[PBEsol ΔSCF on r2SCAN+rVV10 geometries] clean Co(0001), surface Co atom (bonded to 9 Co, and to O of the adsorbate; 0.1 Å above the adsorbate-free surface's top heavy atom; one of 3 alike) beside adsorbed atomic O, coverage 1.19 per nm² (remark: about the mean of a spin-split line): Co 2p3/2 relative binding energy (substrate line set to zero) = 0.00 eV